DFT results

Within rev-vdW-DF2, the MoO2Cl2 + Si → MoO2Cl + SiCl reaction with all species adsorbed on Mo(321) (remark: this method missed its lab check) is found to have an activation barrier from the separately adsorbed reactants of 1.14 eV.
the reaction Ru(PhEt)* + O* → Ru(cyclo[C(CHCH3)CHCHCHCHCH])* + OH* on Ru(0001) (PhEt: ethylbenzene) was studied in optB88-vdW//rev-vdW-DF2 (remark: the same calculation in rev-vdW-DF2 missed its lab check; the barrier may be too low, as DFT didn't follow the whole path), where its activation barrier from the separately adsorbed reactants equals 1.42 eV.